Simulation summary

crystal; functional; valence band offset of ZnCl2 with respect to Si [eV]; conduction band offset of ZnCl2 with respect to Si [eV]
δ-ZnCl2 (110)/cubic Si (111) stack, coincidence cell 4; r²SCAN+rVV10 with HSE06 band edges; -3.37; 1.09